DFT results

low-density amorphous InGaZnO₄ (5.24 g/cm³), O atom (bonded to 1 Ga and 2 Zn; 3.34 Å from the defect) at an O vacancy holding two H (charge +2; as one H on metal and a hydroxyl; the missing O was bonded to 2 Ga and 2 Zn; nearest metals Ga at 1.8 Å, Ga at 1.9 Å, Zn at 2.6 Å, Zn at 3.4 Å and Zn at 3.6 Å) by DFT-r2SCAN (remark: such values missed their lab check; a learned potential made the glass; includes a lasting rearrangement of the glass) => ¹⁷O quadrupole coupling constant (C_Q) -3.31 MHz, asymmetry ηQ of the quadrupole coupling tensor 0.89